Simulation summary

BaSr3O4 [#221], (2 1 0) surface plane, Sr2O2 termination above BaSrO2, from the bulk band edges; DFT (r2SCAN); electron affinity (EA): 0.3 eV
Na14Mn2O9 [#147], (10-10) surface plane, Na termination above NaO, from the bulk band edges; hybrid DFT (HSE06); electron affinity (EA): 1.3 eV
tetragonal PdS, (1 2 1) surface plane, S termination above S and Pd, from the bulk band edges; DFT (r2SCAN); electron affinity (EA): 5.7 eV
Sr5Ge2N6 [C2/c], (110) surface, ending in N over Sr, GeN, Sr, N and Sr, from the bulk band edges; DFT (r2SCAN); electron affinity (EA): 0.9 eV
Mg5CrS6 [#12], (1 1 1) surface plane, Mg2S2 termination above MgCrS2, from the bulk band edges; hybrid DFT (HSE06); electron affinity (EA): 2.5 eV
ScIn(PO4)2 [#119], (1 1 0) surface plane, 2 O termination above ScP, from the bulk band edges; hybrid DFT (HSE06); electron affinity (EA): 3.5 eV
CaMn(BO3)2 [R-3], (10-11) surface, ending in O over half a plane of Ca and B, from the bulk band edges; r2SCAN+U; electron affinity (EA): 4.4 eV
Ca2ZrSi4O12 [P21/m], (001) surface, ending in O over 2 O, from the bulk band edges; hybrid DFT (HSE06); electron affinity (EA): 1.1 eV
Na3NbS4 [Fdd2], (010) surface, ending in S over NaS3, from the bulk band edges; DFT (r2SCAN); electron affinity (EA): 4.0 eV
CuAu-ordered GaAlAs2, (1 0 0) surface plane, GaAs termination above AlAs, from the bulk band edges; DFT (r2SCAN); electron affinity (EA): 3.9 eV
Mg6MnO8 [#225], (1 0 0) surface plane, Mg2MnO4 termination above O, from the bulk band edges; r2SCAN+U; electron affinity (EA): 2.9 eV
SnRuTe [#14], (1 0 0) surface plane, Sn termination above Ru, from the bulk band edges; DFT (r2SCAN); electron affinity (EA): 4.2 eV
Ti6Ga2O [#225], (1 0 0) surface plane, Ti4O termination above Ti2Ga2, from the bulk band edges; hybrid DFT (HSE06); electron affinity (EA): 3.9 eV
Mg3Te2Se [#9], (0 1 0) surface plane, Mg termination above Te, from the bulk band edges; hybrid DFT (HSE06); electron affinity (EA): 3.2 eV
CrThS3 [#62], (1 0 0) surface plane, 2 S termination above Th and S, from the bulk band edges; DFT (r2SCAN); electron affinity (EA): 3.8 eV
α-LaS2, (0 0 1) surface plane, LaS termination above S, from the bulk band edges; hybrid DFT (HSE06); electron affinity (EA): 3.4 eV
MgSb4Se7 [#164], (0001) surface plane, Se termination above Sb and Se, from the bulk band edges; hybrid DFT (HSE06); electron affinity (EA): 4.7 eV
Ca3Mg2Cu2Sb4 [P-3m1], (10-11) surface, ending in Cu over Sb, Ca, Mg and Sb, from the bulk band edges; r2SCAN+rVV10; electron affinity (EA): 3.2 eV
LaAuO3 [#57], (1 1 0) surface plane, 2 O termination above La, from the bulk band edges; DFT (r2SCAN); electron affinity (EA): 2.6 eV
ZnAl2Se2S2 [#5], (0 0 1) surface plane, half a plane of AlSe2 termination above ZnAlS2, from the bulk band edges; DFT (r2SCAN); electron affinity (EA): 3.9 eV
wurtz-stannite AgCd2GaS4, (0 1 0) surface plane, Cd2S2 termination above GaS, from the bulk band edges; hybrid DFT (HSE06); electron affinity (EA): 4.4 eV
Sr(N3)2 [#70], (0 1 0) surface plane, 2 N termination above SrN2, from the bulk band edges; DFT (r2SCAN); electron affinity (EA): 2.1 eV
Al2GeO5 [Pnnm], (110) surface, ending in 2 O over half a plane of Al2Ge2O2 and O, from the bulk band edges; hybrid DFT (HSE06); electron affinity (EA): 4.7 eV
Ba2SnTe2Se2 [#11], (0 1 0) surface plane, Se termination above Ba2SnTe2, from the bulk band edges; r2SCAN+rVV10; electron affinity (EA): 4.3 eV